First-principles data

LAK on r²SCAN geometries predicts that a Ga atom (bonded to 4 O; 2.96 Å from the defect) at interstitial H (charge -1; as H on metal; nearest metals Zn at 1.6 Å, Ga at 2.6 Å, Zn at 2.7 Å, Zn at 3.0 Å and Ga at 3.0 Å) in amorphous gallium zinc oxide with an atomic Ga:Zn ratio of 1:5 (remark: such values missed their lab check; a learned potential made the glass; usually not the lowest form at this charge; includes a lasting rearrangement of the glass; the sign means little, as η is near 1) has a nuclear quadrupole coupling constant C_Q of ⁷¹Ga of 11.3 MHz. r²SCAN + Landauer transport gives the bcc W Σ3(110) twist GB with N solute (at interstitial sites, 1.17 atoms nm⁻² of solute) (remark: this method missed its lab check on pure metals' clean boundaries; the functionals differ widely on the added resistance; may not be converged) a ΔRA relative to the clean boundary of -0.11 fΩ m², a resistance–area product (RA) of 1.40 fΩ m², a R̄ of 52.9 % and a Landauer G/A of 0.3786 ×10¹⁵ S/m². HSE06 on r²SCAN+rVV10 geometries predicts that rock salt-type AlN:In,Gd (8.33% In, 8.33% Gd, relative to all cations) (zero external stress, random alloy modelled by one Al₄₀In₄Gd₄N₄₈ SQS) (remark: this method missed its lab check; 4f levels left out) has a calculated energy band gap (counting any defect levels) of 3.86 eV. TASK gives an O vacancy near the amorphous SiO₂/β-Ga₂O₃(-201) interface (6.1 Å from interface 2 on the β-Ga₂O₃ side, 4-fold Ga-coordinated site) (remark: one site in one model; not converged with the cell's size; an unsure charge correction; the same calculation in HSE06 missed its lab check) a (+2/0) trap energy level above the β-Ga₂O₃ valence band (ET − EV) of 2.53 eV.